Relaxed structures from a DFT study of these cases:
- tricarbonyl(trimethylenemethane)ruthenium adsorbed on a full inhibitor layer of acetone (bound by acetone → C3H5O* + ½ H2; 3.4 per nm²) on bare TiN(100)
- the reaction Ru(tmm)(CO)3 → Ru(tmm)(CO)2* + CO* (Ru(tmm)(CO)3 = tricarbonyl(trimethylenemethane)ruthenium) at a full inhibitor layer of acetone (bound by acetone → C3H5O* + ½ H2; 3.4 per nm²) on bare TiN(100)
- the reaction [C3H5O]* + Ru(tmm)(CO)3 → [C3H5O]Ru(tmm)(CO)2* + CO (Ru(tmm)(CO)3 = tricarbonyl(trimethylenemethane)ruthenium) at a full inhibitor layer of acetone (bound by acetone → C3H5O* + ½ H2; 3.4 per nm²) on bare TiN(100)
- tricarbonyl(trimethylenemethane)ruthenium adsorbed on a full inhibitor layer of acetone (bound by acetone → C3H5O* + ½ H2; 3.4 per nm²), less one molecule per cell, on bare TiN(100)
- the reaction [C3H5O]* + Ru(tmm)(CO)3 → [C3H5O]Ru(tmm)(CO)2* + CO (Ru(tmm)(CO)3 = tricarbonyl(trimethylenemethane)ruthenium) at a full inhibitor layer of acetone (bound by acetone → C3H5O* + ½ H2; 3.4 per nm²), less one molecule per cell, on bare TiN(100)

They can include metastable forms and reference structures, such as a clean host or a free molecule. Learned potentials proposed many of the starting structures, and made any amorphous part.

A slab (C25H36N80O9RuTi80), relaxed in r2SCAN+rVV10 with the first 80 atoms held:
231
Lattice="13.3585 0 0 0 13.3585 0 0 0 27.5" pbc="T T F"
N 0 0 6
N 6.679 0 6
Ti 4.676 0.668 6
Ti 11.355 0.668 6
N 2.672 1.336 6
N 9.351 1.336 6
Ti 0.668 2.004 6
Ti 7.347 2.004 6
N 5.343 2.672 6
N 12.023 2.672 6
Ti 3.34 3.34 6
Ti 10.019 3.34 6
N 1.336 4.008 6
N 8.015 4.008 6
Ti 6.011 4.676 6
Ti 12.691 4.676 6
N 4.008 5.343 6
N 10.687 5.343 6
Ti 2.004 6.011 6
Ti 8.683 6.011 6
N 0 6.679 6
N 6.679 6.679 6
Ti 4.676 7.347 6
Ti 11.355 7.347 6
N 2.672 8.015 6
N 9.351 8.015 6
Ti 0.668 8.683 6
Ti 7.347 8.683 6
N 5.343 9.351 6
N 12.023 9.351 6
Ti 3.34 10.019 6
Ti 10.019 10.019 6
N 1.336 10.687 6
N 8.015 10.687 6
Ti 6.011 11.355 6
Ti 12.691 11.355 6
N 4.008 12.023 6
N 10.687 12.023 6
Ti 2.004 12.691 6
Ti 8.683 12.691 6
Ti 0 0 8.112
Ti 6.679 0 8.112
N 4.676 0.668 8.112
N 11.355 0.668 8.112
Ti 2.672 1.336 8.112
Ti 9.351 1.336 8.112
N 0.668 2.004 8.112
N 7.347 2.004 8.112
Ti 5.343 2.672 8.112
Ti 12.023 2.672 8.112
N 3.34 3.34 8.112
N 10.019 3.34 8.112
Ti 1.336 4.008 8.112
Ti 8.015 4.008 8.112
N 6.011 4.676 8.112
N 12.691 4.676 8.112
Ti 4.008 5.343 8.112
Ti 10.687 5.343 8.112
N 2.004 6.011 8.112
N 8.683 6.011 8.112
Ti 0 6.679 8.112
Ti 6.679 6.679 8.112
N 4.676 7.347 8.112
N 11.355 7.347 8.112
Ti 2.672 8.015 8.112
Ti 9.351 8.015 8.112
N 0.668 8.683 8.112
N 7.347 8.683 8.112
Ti 5.343 9.351 8.112
Ti 12.023 9.351 8.112
N 3.34 10.019 8.112
N 10.019 10.019 8.112
Ti 1.336 10.687 8.112
Ti 8.015 10.687 8.112
N 6.011 11.355 8.112
N 12.691 11.355 8.112
Ti 4.008 12.023 8.112
Ti 10.687 12.023 8.112
N 2.004 12.691 8.112
N 8.683 12.691 8.112
N 6.675 0.001 10.233
Ti 4.65 0.656 10.214
Ti 11.36 0.702 10.229
Ti 0.672 1.985 10.231
Ti 7.372 2.022 10.212
N 5.342 2.668 10.228
Ti 3.33 3.336 10.223
Ti 10.013 3.326 10.233
N 1.334 4.012 10.244
Ti 6.015 4.673 10.223
Ti 12.682 4.659 10.229
N 4.011 5.341 10.243
N 10.689 5.348 10.242
Ti 2.021 6.033 10.232
Ti 8.69 6.003 10.228
N 6.679 6.685 10.227
Ti 4.655 7.356 10.215
Ti 11.354 7.383 10.226
Ti 0.667 8.675 10.227
Ti 7.358 8.706 10.226
N 5.342 9.35 10.231
Ti 3.342 10.01 10.249
Ti 10.014 10.003 10.228
N 1.337 10.69 10.244
Ti 6.008 11.339 10.236
Ti 12.685 11.348 10.226
N 10.686 12.028 10.237
Ti 2.008 12.709 10.232
Ti 8.682 12.684 10.227
N 2.67 1.339 10.268
N 9.351 1.33 10.251
N 12.027 2.676 10.272
N 8.018 4.012 10.265
N 13.355 6.674 10.252
N 2.667 8.02 10.274
N 9.346 8.011 10.252
N 12.025 9.357 10.267
N 8.015 10.692 10.268
N 4.004 12.014 10.252
N 13.353 13.354 10.255
Ti 5.342 2.675 12.209
Ti 1.338 4.006 12.227
Ti 10.677 5.334 12.226
Ti 6.69 6.662 12.197
Ti 1.332 10.674 12.228
Ti 10.671 12.019 12.214
Ti 6.687 13.344 12.207
Ti 0.011 0.007 12.332
N 4.702 0.674 12.284
N 11.33 0.66 12.302
Ti 9.352 1.361 12.332
N 0.692 2.007 12.323
N 7.319 1.988 12.292
N 10.035 3.349 12.33
Ti 4.02 5.341 12.313
N 1.99 5.992 12.326
Ti 13.349 6.69 12.266
N 11.342 7.345 12.322
N 4.692 7.35 12.264
Ti 9.356 8.038 12.329
N 0.682 8.676 12.327
N 7.328 8.668 12.287
Ti 5.337 9.353 12.276
N 10.031 10.03 12.321
N 12.684 11.366 12.338
Ti 4.007 12.033 12.334
N 1.985 12.683 12.324
N 8.678 12.697 12.349
Ti 2.68 1.342 12.433
N 3.342 3.352 12.358
Ti 7.982 4.013 12.447
N 6.018 4.672 12.355
N 12.689 4.687 12.363
N 8.68 6.015 12.352
N 3.324 10.016 12.38
Ti 7.986 10.694 12.447
N 6.009 11.367 12.373
Ti 12.025 2.672 12.45
Ti 2.684 8.003 12.462
Ti 12.02 9.369 12.481
O 2.979 1.14 14.397
O 12.224 2.434 14.387
O 8.089 3.778 14.397
O 2.855 7.622 14.418
O 12.185 9.284 14.366
O 8.116 10.491 14.402
H 8.076 1.116 14.538
H 5.292 6.506 14.532
H 7.997 7.832 14.483
O 5.372 9.233 14.519
H 12.011 13.139 14.483
H 11.541 6.771 14.742
H 2.676 11.874 14.694
C 12.933 0.218 14.845
C 3.849 0.283 14.841
H 5.45 1.729 14.835
C 4.441 5.886 14.775
C 3.674 12.275 14.811
C 8.975 1.627 14.859
C 3.188 6.445 14.879
C 8.896 8.3 14.863
C 13.004 1.584 14.996
C 8.957 2.996 14.987
H 1.219 5.597 14.961
C 8.92 9.668 15.02
H 10.562 4.388 15.178
C 12.757 8.437 15.204
H 1.33 2.844 15.269
H 4.643 4.946 15.274
C 12.39 7.137 15.301
H 4.413 11.658 15.303
C 5.104 0.872 15.421
H 9.691 1.058 15.438
H 1.293 9.388 15.401
H 10.521 11.034 15.359
H 0.222 12.952 15.446
H 5.907 0.138 15.511
H 9.554 7.698 15.476
C 2.113 5.675 15.583
C 5.345 9.305 15.668
C 9.961 3.733 15.818
C 0.664 2.23 15.879
H 2.458 4.686 15.879
C 9.897 10.341 15.931
H 12.831 6.497 16.05
C 0.468 9.064 16.042
H 4.883 1.25 16.424
H 1.265 1.509 16.428
H 10.632 3.068 16.354
H 10.542 9.633 16.447
H 9.418 4.373 16.518
H 1.821 6.23 16.479
H 0.065 9.949 16.542
H 0.143 2.897 16.571
H 9.335 10.937 16.655
H 0.869 8.38 16.788
H 7.165 7.299 17.112
H 4.782 6.693 17.323
Ru 5.379 9.469 17.554
C 6.432 11.067 17.566
O 7.068 12.017 17.603
C 3.669 10.314 17.764
C 7.031 8 17.926
O 2.641 10.787 17.921
C 4.703 7.408 18.133
H 7.935 8.452 18.316
H 3.777 7.401 18.695
C 5.893 7.865 18.78
C 5.702 8.934 19.711
H 6.572 9.406 20.149
H 4.798 8.951 20.308

A slab (C25H36N80O9RuTi80), relaxed in r2SCAN+rVV10 with the first 80 atoms held:
231
Lattice="13.3585 0 0 0 13.3585 0 0 0 27.5" pbc="T T F"
N 0 0 6
N 6.679 0 6
Ti 4.676 0.668 6
Ti 11.355 0.668 6
N 2.672 1.336 6
N 9.351 1.336 6
Ti 0.668 2.004 6
Ti 7.347 2.004 6
N 5.343 2.672 6
N 12.023 2.672 6
Ti 3.34 3.34 6
Ti 10.019 3.34 6
N 1.336 4.008 6
N 8.015 4.008 6
Ti 6.011 4.676 6
Ti 12.691 4.676 6
N 4.008 5.343 6
N 10.687 5.343 6
Ti 2.004 6.011 6
Ti 8.683 6.011 6
N 0 6.679 6
N 6.679 6.679 6
Ti 4.676 7.347 6
Ti 11.355 7.347 6
N 2.672 8.015 6
N 9.351 8.015 6
Ti 0.668 8.683 6
Ti 7.347 8.683 6
N 5.343 9.351 6
N 12.023 9.351 6
Ti 3.34 10.019 6
Ti 10.019 10.019 6
N 1.336 10.687 6
N 8.015 10.687 6
Ti 6.011 11.355 6
Ti 12.691 11.355 6
N 4.008 12.023 6
N 10.687 12.023 6
Ti 2.004 12.691 6
Ti 8.683 12.691 6
Ti 0 0 8.112
Ti 6.679 0 8.112
N 4.676 0.668 8.112
N 11.355 0.668 8.112
Ti 2.672 1.336 8.112
Ti 9.351 1.336 8.112
N 0.668 2.004 8.112
N 7.347 2.004 8.112
Ti 5.343 2.672 8.112
Ti 12.023 2.672 8.112
N 3.34 3.34 8.112
N 10.019 3.34 8.112
Ti 1.336 4.008 8.112
Ti 8.015 4.008 8.112
N 6.011 4.676 8.112
N 12.691 4.676 8.112
Ti 4.008 5.343 8.112
Ti 10.687 5.343 8.112
N 2.004 6.011 8.112
N 8.683 6.011 8.112
Ti 0 6.679 8.112
Ti 6.679 6.679 8.112
N 4.676 7.347 8.112
N 11.355 7.347 8.112
Ti 2.672 8.015 8.112
Ti 9.351 8.015 8.112
N 0.668 8.683 8.112
N 7.347 8.683 8.112
Ti 5.343 9.351 8.112
Ti 12.023 9.351 8.112
N 3.34 10.019 8.112
N 10.019 10.019 8.112
Ti 1.336 10.687 8.112
Ti 8.015 10.687 8.112
N 6.011 11.355 8.112
N 12.691 11.355 8.112
Ti 4.008 12.023 8.112
Ti 10.687 12.023 8.112
N 2.004 12.691 8.112
N 8.683 12.691 8.112
N 6.677 0.001 10.233
Ti 4.651 0.653 10.212
Ti 11.359 0.698 10.228
Ti 0.663 1.984 10.225
Ti 7.371 2.024 10.212
N 5.342 2.668 10.226
Ti 3.329 3.338 10.214
Ti 10.011 3.325 10.234
N 1.33 4.012 10.236
Ti 6.018 4.674 10.227
Ti 12.684 4.673 10.233
N 4.006 5.341 10.236
N 10.686 5.347 10.241
Ti 2.006 6.04 10.221
Ti 8.684 6.006 10.232
N 6.676 6.685 10.235
Ti 4.656 7.354 10.224
Ti 11.362 7.376 10.23
Ti 0.675 8.664 10.236
Ti 7.354 8.703 10.233
N 5.344 9.349 10.237
Ti 10.014 10.001 10.229
N 1.339 10.686 10.246
Ti 6.012 11.338 10.238
Ti 12.688 11.35 10.232
N 10.688 12.025 10.239
Ti 2.008 12.708 10.229
Ti 8.685 12.685 10.227
N 2.667 1.339 10.259
N 9.351 1.331 10.251
N 12.024 2.678 10.27
N 8.016 4.013 10.268
N 13.353 6.677 10.252
N 2.675 8.021 10.281
N 9.347 8.01 10.254
N 12.029 9.356 10.271
Ti 3.347 10.014 10.251
N 8.017 10.691 10.268
N 4.005 12.015 10.252
N 13.353 13.353 10.254
Ti 5.342 2.672 12.205
Ti 1.326 4.006 12.216
Ti 10.677 5.335 12.222
Ti 6.674 6.659 12.216
Ti 1.337 10.669 12.227
Ti 10.676 12.02 12.218
Ti 6.69 13.343 12.206
Ti 0.014 0.006 12.332
N 4.7 0.677 12.284
N 11.331 0.662 12.305
Ti 9.352 1.36 12.334
N 0.687 2.011 12.315
N 7.319 1.989 12.291
N 3.332 3.338 12.322
N 10.032 3.35 12.331
Ti 3.987 5.31 12.291
N 1.984 6.011 12.292
Ti 0.011 6.698 12.327
N 4.701 7.335 12.275
N 11.334 7.341 12.309
Ti 9.353 8.036 12.334
N 0.703 8.682 12.321
N 7.328 8.67 12.303
Ti 5.345 9.379 12.285
N 10.04 10.027 12.325
Ti 4.004 12.053 12.335
N 1.985 12.687 12.318
N 8.681 12.699 12.348
Ti 2.672 1.36 12.411
Ti 12.024 2.673 12.446
Ti 7.979 4.012 12.448
N 5.997 4.671 12.381
N 12.685 4.684 12.356
N 8.676 6.014 12.354
Ti 12.016 9.36 12.443
N 3.33 10.018 12.381
Ti 8.004 10.694 12.439
N 6.014 11.376 12.372
N 12.69 11.362 12.353
Ti 2.721 7.985 12.496
O 2.947 1.209 14.384
O 12.241 2.459 14.387
O 8.082 3.772 14.401
O 3.12 7.576 14.435
O 12.255 9.15 14.382
O 8.18 10.501 14.404
H 8.072 1.111 14.542
H 12.034 6.511 14.547
H 8.083 7.838 14.512
H 12.057 13.168 14.477
H 2.155 5.117 14.63
H 5.793 7.225 14.625
O 5.432 9.539 14.573
H 2.638 11.951 14.669
C 12.974 0.254 14.843
C 3.81 0.354 14.838
C 3.219 5.234 14.784
C 3.769 6.487 14.799
C 8.993 8.319 14.85
C 3.637 12.347 14.804
C 8.974 1.622 14.855
H 5.399 1.813 14.854
C 12.974 6.947 14.86
C 13.024 1.621 15.004
C 8.953 2.992 14.986
C 13.067 8.315 14.965
C 9.014 9.688 14.994
H 1.402 9.606 15.12
H 3.769 4.393 15.187
H 10.55 4.392 15.176
H 10.647 11.036 15.243
H 1.297 2.949 15.344
C 5.186 6.618 15.3
H 4.357 11.739 15.328
C 5.06 0.945 15.428
H 9.689 1.054 15.436
H 5.651 5.641 15.426
H 0.284 6.332 15.449
H 9.681 7.724 15.437
H 0.264 12.993 15.449
H 5.868 0.217 15.504
C 5.617 9.719 15.695
C 9.957 3.729 15.816
C 0.785 8.976 15.772
C 0.653 2.278 15.917
C 10.025 10.376 15.856
H 10.636 3.066 16.344
H 5.192 7.139 16.261
H 1.433 8.259 16.268
H 4.839 1.309 16.437
H 1.28 1.562 16.443
H 10.675 9.679 16.379
H 9.414 4.362 16.522
H 0.308 9.634 16.504
H 0.098 2.89 16.633
H 9.497 11.01 16.572
H 3.101 10.765 17.187
C 6.867 11.598 17.439
O 7.47 12.569 17.399
H 3.486 8.368 17.499
Ru 5.823 9.999 17.566
C 7.287 8.792 17.856
C 3.834 10.962 17.96
O 8.12 8.054 18.114
C 4.21 8.605 18.27
H 3.907 11.989 18.296
H 4.575 7.771 18.858
C 4.19 9.908 18.856
C 5.281 10.198 19.734
H 5.387 11.204 20.119
H 5.673 9.404 20.358

A slab (C25H36N80O9RuTi80), relaxed in r2SCAN+rVV10 with the first 80 atoms held:
231
Lattice="13.3585 0 0 0 13.3585 0 0 0 27.5" pbc="T T F"
N 0 0 6
N 6.679 0 6
Ti 4.676 0.668 6
Ti 11.355 0.668 6
N 2.672 1.336 6
N 9.351 1.336 6
Ti 0.668 2.004 6
Ti 7.347 2.004 6
N 5.343 2.672 6
N 12.023 2.672 6
Ti 3.34 3.34 6
Ti 10.019 3.34 6
N 1.336 4.008 6
N 8.015 4.008 6
Ti 6.011 4.676 6
Ti 12.691 4.676 6
N 4.008 5.343 6
N 10.687 5.343 6
Ti 2.004 6.011 6
Ti 8.683 6.011 6
N 0 6.679 6
N 6.679 6.679 6
Ti 4.676 7.347 6
Ti 11.355 7.347 6
N 2.672 8.015 6
N 9.351 8.015 6
Ti 0.668 8.683 6
Ti 7.347 8.683 6
N 5.343 9.351 6
N 12.023 9.351 6
Ti 3.34 10.019 6
Ti 10.019 10.019 6
N 1.336 10.687 6
N 8.015 10.687 6
Ti 6.011 11.355 6
Ti 12.691 11.355 6
N 4.008 12.023 6
N 10.687 12.023 6
Ti 2.004 12.691 6
Ti 8.683 12.691 6
Ti 0 0 8.112
Ti 6.679 0 8.112
N 4.676 0.668 8.112
N 11.355 0.668 8.112
Ti 2.672 1.336 8.112
Ti 9.351 1.336 8.112
N 0.668 2.004 8.112
N 7.347 2.004 8.112
Ti 5.343 2.672 8.112
Ti 12.023 2.672 8.112
N 3.34 3.34 8.112
N 10.019 3.34 8.112
Ti 1.336 4.008 8.112
Ti 8.015 4.008 8.112
N 6.011 4.676 8.112
N 12.691 4.676 8.112
Ti 4.008 5.343 8.112
Ti 10.687 5.343 8.112
N 2.004 6.011 8.112
N 8.683 6.011 8.112
Ti 0 6.679 8.112
Ti 6.679 6.679 8.112
N 4.676 7.347 8.112
N 11.355 7.347 8.112
Ti 2.672 8.015 8.112
Ti 9.351 8.015 8.112
N 0.668 8.683 8.112
N 7.347 8.683 8.112
Ti 5.343 9.351 8.112
Ti 12.023 9.351 8.112
N 3.34 10.019 8.112
N 10.019 10.019 8.112
Ti 1.336 10.687 8.112
Ti 8.015 10.687 8.112
N 6.011 11.355 8.112
N 12.691 11.355 8.112
Ti 4.008 12.023 8.112
Ti 10.687 12.023 8.112
N 2.004 12.691 8.112
N 8.683 12.691 8.112
N 6.677 0.001 10.234
Ti 4.65 0.652 10.214
Ti 11.357 0.698 10.227
Ti 0.665 1.981 10.223
Ti 7.37 2.023 10.213
N 5.342 2.668 10.228
Ti 3.333 3.343 10.218
Ti 10.011 3.325 10.23
N 1.33 4.009 10.23
Ti 6.015 4.676 10.224
Ti 12.682 4.672 10.227
N 4.008 5.342 10.249
N 10.685 5.347 10.238
Ti 2.013 6.034 10.22
Ti 8.683 6.005 10.23
N 6.677 6.686 10.24
Ti 4.656 7.348 10.234
Ti 11.358 7.376 10.225
Ti 0.673 8.664 10.23
Ti 7.357 8.704 10.231
Ti 3.347 10.018 10.246
Ti 10.015 10.003 10.227
N 1.338 10.687 10.243
Ti 6.011 11.339 10.241
Ti 12.688 11.351 10.23
N 10.688 12.026 10.238
Ti 2.009 12.707 10.228
Ti 8.685 12.685 10.226
N 2.668 1.34 10.261
N 9.35 1.331 10.251
N 12.024 2.677 10.267
N 8.015 4.013 10.267
N 13.353 6.675 10.251
N 2.674 8.021 10.268
N 9.347 8.011 10.252
N 5.342 9.347 10.252
N 12.028 9.356 10.267
N 8.016 10.691 10.268
N 4.006 12.015 10.25
N 13.353 13.353 10.254
Ti 5.34 2.672 12.208
Ti 1.319 4.001 12.203
Ti 10.674 5.335 12.218
Ti 6.681 6.666 12.22
Ti 1.334 10.675 12.224
Ti 10.679 12.018 12.216
Ti 6.688 13.346 12.208
Ti 0.011 0.009 12.33
N 4.699 0.676 12.286
N 11.332 0.661 12.305
Ti 9.353 1.36 12.334
N 0.688 2.009 12.312
N 7.318 1.989 12.294
N 3.332 3.341 12.329
N 10.033 3.35 12.325
N 12.684 4.683 12.35
Ti 4.023 5.33 12.338
N 1.974 6.003 12.284
Ti 0.003 6.691 12.321
N 4.697 7.339 12.33
N 11.334 7.339 12.307
Ti 9.358 8.039 12.328
N 0.691 8.683 12.313
N 7.333 8.671 12.309
Ti 5.346 9.361 12.29
N 10.043 10.028 12.315
Ti 4.005 12.039 12.336
N 1.984 12.685 12.312
N 8.682 12.7 12.346
Ti 2.672 1.353 12.417
Ti 12.021 2.673 12.443
Ti 7.981 4.012 12.445
N 6.006 4.673 12.376
N 8.678 6.016 12.354
Ti 2.69 7.992 12.432
Ti 12.027 9.353 12.44
N 3.331 10.019 12.372
Ti 8 10.698 12.434
N 6.012 11.368 12.387
N 12.689 11.361 12.354
H 2.607 5.039 14.225
O 2.935 1.153 14.388
O 12.239 2.468 14.38
O 8.104 3.785 14.396
O 2.907 7.711 14.426
O 12.267 9.139 14.374
O 8.214 10.524 14.394
H 8.104 1.127 14.537
H 12.11 6.493 14.483
H 12.071 13.182 14.496
H 8.129 7.867 14.553
C 3.49 5.418 14.718
H 2.617 11.895 14.687
C 3.807 0.291 14.811
C 9.009 1.64 14.839
O 5.598 9.434 14.786
C 3.623 12.283 14.78
C 12.989 0.274 14.851
H 5.334 1.815 14.878
C 13.016 6.95 14.861
C 9.047 8.356 14.861
C 13.037 1.642 14.996
C 8.979 3.009 14.978
C 13.058 8.317 15.003
C 9.072 9.728 14.972
C 3.473 6.76 15.081
H 10.764 11.017 15.083
H 10.561 4.425 15.18
H 5.916 0.168 15.266
H 1.3 2.996 15.298
H 1.356 9.626 15.306
H 4.36 11.661 15.264
C 5.083 0.866 15.36
H 9.727 1.074 15.419
H 3.979 4.725 15.392
H 9.766 7.771 15.42
H 0.316 6.334 15.46
H 0.291 13.02 15.452
C 9.976 3.749 15.813
C 10.118 10.451 15.763
C 0.674 2.318 15.886
C 0.681 9.003 15.903
C 5.874 9.772 15.852
H 5.284 7.138 16.144
H 10.663 3.089 16.335
C 4.207 7.162 16.329
H 10.75 9.783 16.343
H 4.951 1.077 16.427
H 1.319 1.615 16.407
H 9.623 11.174 16.412
H 9.427 4.369 16.526
H 1.28 8.306 16.484
H 0.123 2.93 16.605
H 3.934 8.17 16.629
H 0.127 9.669 16.57
O 7.745 12.927 17.02
H 4.001 6.463 17.14
C 7.126 11.98 17.188
H 8.182 8.345 17.618
Ru 6.189 10.381 17.647
C 4.443 11.121 17.903
O 3.406 11.538 18.143
C 8.035 9.231 18.221
H 5.94 7.601 18.288
H 8.907 9.854 18.374
C 5.824 8.517 18.851
C 6.998 9.249 19.202
H 4.955 8.576 19.495
C 6.758 10.519 19.81
H 7.598 11.178 19.994
H 5.912 10.628 20.478

A slab (C25H36N80O9RuTi80), relaxed in r2SCAN+rVV10 with the first 80 atoms held:
231
Lattice="13.3585 0 0 0 13.3585 0 0 0 27.5" pbc="T T F"
N 0 0 6
N 6.679 0 6
Ti 4.676 0.668 6
Ti 11.355 0.668 6
N 2.672 1.336 6
N 9.351 1.336 6
Ti 0.668 2.004 6
Ti 7.347 2.004 6
N 5.343 2.672 6
N 12.023 2.672 6
Ti 3.34 3.34 6
Ti 10.019 3.34 6
N 1.336 4.008 6
N 8.015 4.008 6
Ti 6.011 4.676 6
Ti 12.691 4.676 6
N 4.008 5.343 6
N 10.687 5.343 6
Ti 2.004 6.011 6
Ti 8.683 6.011 6
N 0 6.679 6
N 6.679 6.679 6
Ti 4.676 7.347 6
Ti 11.355 7.347 6
N 2.672 8.015 6
N 9.351 8.015 6
Ti 0.668 8.683 6
Ti 7.347 8.683 6
N 5.343 9.351 6
N 12.023 9.351 6
Ti 3.34 10.019 6
Ti 10.019 10.019 6
N 1.336 10.687 6
N 8.015 10.687 6
Ti 6.011 11.355 6
Ti 12.691 11.355 6
N 4.008 12.023 6
N 10.687 12.023 6
Ti 2.004 12.691 6
Ti 8.683 12.691 6
Ti 0 0 8.112
Ti 6.679 0 8.112
N 4.676 0.668 8.112
N 11.355 0.668 8.112
Ti 2.672 1.336 8.112
Ti 9.351 1.336 8.112
N 0.668 2.004 8.112
N 7.347 2.004 8.112
Ti 5.343 2.672 8.112
Ti 12.023 2.672 8.112
N 3.34 3.34 8.112
N 10.019 3.34 8.112
Ti 1.336 4.008 8.112
Ti 8.015 4.008 8.112
N 6.011 4.676 8.112
N 12.691 4.676 8.112
Ti 4.008 5.343 8.112
Ti 10.687 5.343 8.112
N 2.004 6.011 8.112
N 8.683 6.011 8.112
Ti 0 6.679 8.112
Ti 6.679 6.679 8.112
N 4.676 7.347 8.112
N 11.355 7.347 8.112
Ti 2.672 8.015 8.112
Ti 9.351 8.015 8.112
N 0.668 8.683 8.112
N 7.347 8.683 8.112
Ti 5.343 9.351 8.112
Ti 12.023 9.351 8.112
N 3.34 10.019 8.112
N 10.019 10.019 8.112
Ti 1.336 10.687 8.112
Ti 8.015 10.687 8.112
N 6.011 11.355 8.112
N 12.691 11.355 8.112
Ti 4.008 12.023 8.112
Ti 10.687 12.023 8.112
N 2.004 12.691 8.112
N 8.683 12.691 8.112
N 6.677 0.001 10.233
Ti 4.651 0.653 10.212
Ti 11.359 0.698 10.229
Ti 0.664 1.984 10.225
Ti 7.37 2.024 10.212
N 5.341 2.668 10.226
Ti 3.329 3.338 10.214
Ti 10.011 3.325 10.234
N 1.329 4.012 10.236
Ti 6.018 4.674 10.227
Ti 12.684 4.672 10.233
N 4.006 5.341 10.235
N 10.686 5.347 10.241
Ti 2.005 6.041 10.221
Ti 8.684 6.005 10.232
N 6.676 6.684 10.235
Ti 4.656 7.354 10.225
Ti 11.361 7.376 10.23
Ti 0.675 8.664 10.236
Ti 7.354 8.704 10.233
N 5.343 9.349 10.237
Ti 10.014 10.001 10.229
N 1.338 10.687 10.246
Ti 6.012 11.338 10.239
Ti 12.688 11.35 10.232
N 10.688 12.025 10.239
Ti 2.008 12.708 10.23
Ti 8.685 12.684 10.227
N 2.668 1.339 10.258
N 9.35 1.331 10.252
N 12.024 2.678 10.27
N 8.016 4.013 10.268
N 13.352 6.677 10.252
N 2.676 8.021 10.281
N 9.346 8.01 10.254
N 12.029 9.356 10.271
Ti 3.347 10.014 10.251
N 8.017 10.69 10.268
N 4.005 12.015 10.253
N 13.353 13.353 10.254
Ti 5.341 2.672 12.205
Ti 1.326 4.005 12.216
Ti 10.676 5.335 12.222
Ti 6.675 6.657 12.216
Ti 1.337 10.668 12.227
Ti 10.677 12.02 12.218
Ti 6.689 13.343 12.207
Ti 0.014 0.007 12.331
N 4.7 0.677 12.286
N 11.331 0.661 12.306
Ti 9.352 1.359 12.334
N 0.687 2.011 12.316
N 7.318 1.989 12.291
N 3.332 3.338 12.322
N 10.032 3.349 12.333
Ti 3.986 5.312 12.291
N 1.984 6.011 12.293
Ti 0.012 6.698 12.327
N 4.701 7.335 12.274
N 11.333 7.341 12.309
Ti 9.353 8.035 12.334
N 0.703 8.682 12.323
N 7.328 8.67 12.304
Ti 5.345 9.379 12.285
N 10.04 10.027 12.326
Ti 4.003 12.053 12.333
N 1.985 12.687 12.318
N 8.681 12.699 12.349
Ti 2.673 1.361 12.413
Ti 12.023 2.674 12.447
Ti 7.979 4.011 12.45
N 5.997 4.671 12.381
N 12.685 4.683 12.355
N 8.676 6.013 12.355
Ti 12.015 9.36 12.444
N 3.33 10.018 12.383
Ti 8.004 10.694 12.441
N 6.014 11.376 12.372
N 12.69 11.361 12.354
Ti 2.721 7.986 12.497
O 2.945 1.212 14.381
O 12.238 2.458 14.387
O 8.08 3.77 14.401
O 3.122 7.577 14.434
O 12.253 9.149 14.381
O 8.179 10.499 14.404
H 8.067 1.107 14.539
H 12.029 6.509 14.545
H 8.085 7.835 14.508
H 12.057 13.167 14.477
H 2.154 5.119 14.638
H 5.793 7.229 14.61
O 5.431 9.541 14.568
H 2.636 11.953 14.66
C 12.971 0.254 14.847
H 5.431 1.769 14.83
C 3.219 5.234 14.786
C 3.772 6.487 14.794
C 8.992 8.317 14.85
C 3.63 12.351 14.818
C 3.802 0.358 14.851
C 8.967 1.618 14.857
C 12.967 6.944 14.863
C 13.022 1.621 15.004
C 8.948 2.988 14.987
C 13.063 8.312 14.966
C 9.012 9.686 14.994
H 1.403 9.596 15.119
H 3.771 4.393 15.184
H 10.542 4.391 15.186
H 10.651 11.027 15.244
H 1.292 2.954 15.343
C 5.193 6.616 15.285
H 4.345 11.742 15.348
H 9.682 1.049 15.438
H 5.661 5.639 15.4
H 9.68 7.722 15.436
C 5.041 0.957 15.453
H 0.277 6.328 15.451
H 0.263 12.993 15.451
H 5.826 0.219 15.62
C 5.613 9.715 15.691
C 9.951 3.723 15.821
C 0.781 8.972 15.772
C 0.651 2.28 15.916
C 10.023 10.373 15.858
H 5.206 7.129 16.25
H 10.631 3.058 16.346
H 1.425 8.254 16.272
H 4.781 1.406 16.417
H 1.281 1.565 16.439
H 10.667 9.676 16.387
H 9.406 4.35 16.531
H 0.306 9.634 16.501
H 0.095 2.888 16.635
H 9.494 11.014 16.567
H 3.095 10.757 17.191
O 7.465 12.538 17.436
H 3.468 8.356 17.459
C 6.861 11.568 17.46
Ru 5.811 9.97 17.565
C 7.268 8.753 17.844
C 3.826 10.937 17.969
O 8.095 8.005 18.095
C 4.19 8.573 18.237
H 3.904 11.958 18.323
H 4.547 7.727 18.812
C 4.172 9.866 18.849
C 5.263 10.133 19.735
H 5.373 11.132 20.139
H 5.649 9.326 20.344
